Within r2SCAN+rVV10//rev-vdW-DF2, HCOOH on the methylcyclopentadienyl-modified Rh(211) slab (initial MeCp surface density 1.7 per nm²) (1.78 nm² surface supercell) (remark: the same calculation in rev-vdW-DF2 missed its lab check on clean surfaces; the layer has a lower arrangement that the search missed; the slab's lower magnetic state isn't used; the clean surface's cell may differ in width) is found to have an adsorption energy relative to that on the clean surface (positive = destabilized) of 0.00 eV.

Within r2SCAN+rVV10//rev-vdW-DF2, CH$_{3}$CHOH on the methylcyclopentadienyl-modified Ir(111) slab (initial MeCp surface density 1.9 per nm²) (1.61 nm² surface supercell) (remark: the same calculation in rev-vdW-DF2 missed its lab check on clean surfaces; the clean surface's cell may differ in width) is found to have an adsorption energy relative to that on the clean surface (positive = destabilized) of 0.20 eV.

CH$_{3}$CHOH* on CO-precovered Ru(0001), 9.8 CO nm⁻² (1.02 nm² surface supercell) was studied in r2SCAN+rVV10//rev-vdW-DF2 (remark: the same calculation in rev-vdW-DF2 missed its lab check on clean surfaces; includes a transfer of charge that depends on the cell, and is probably overstated; it binds differently on the clean surface), where its adsorption energy relative to that on the clean surface (positive = destabilized) equals 0.27 eV.

Within optB88-vdW//rev-vdW-DF2, Mo(cyclo[CCHCHCHCHCH]) adsorbed on Mo(321) precovered with 7.2 C per nm² (1.11 nm² cell) (remark: the same calculation in rev-vdW-DF2 missed its lab check on clean surfaces; the surface itself rearranges; the layer rearranges into a higher form than its reference, and a lower one may exist; an adsorbate's ring lies on the surface, and has nearly left its metal) is found to have an adsorption energy relative to that on the clean surface (positive = destabilized) of -0.61 eV.

SiH3SiH2 adsorbed on Co/Si-terminated CoSi(100) precovered with 0.6 iPr-dad per nm² (1.56 nm² cell, iPr-dad: 1,4-diisopropyl-1,4-diazabutadiene) was studied in RPBE//rev-vdW-DF2 (remark: the same calculation in rev-vdW-DF2 missed its lab check on clean surfaces; the clean surface's cell may differ in width), where its adsorption energy relative to that on the clean surface (positive = destabilized) equals 0.04 eV.